Computed values

According to PBEsol, a Sb dopant on a Si site in MoSiC₂ in P6₃mc (substituted fraction x = 1/8) has a N(E) within ~0.4 eV of EF of 0.473 states/eV per atom.
At the r²SCAN+rVV10 level, a neutral Sc vacancy defect in LiCoSc₂ in Fm3̄m (32 atoms per supercell) shows a N(E) within ~0.4 eV of EF of 0.724 states/eV per atom.
According to PBEsol, a neutral Si vacancy in Pd2Si in Pnma (24-atom cell) has a N(E) within ~0.4 eV of EF of 0.288 states/eV per atom.
According to PBEsol, a neutral Rh-on-Ir antisite (site 1 of 2) in Ir3Rh in I4/mmm (32-atom cell) has a N(E) within ~0.4 eV of EF of 1.026 states/eV per atom.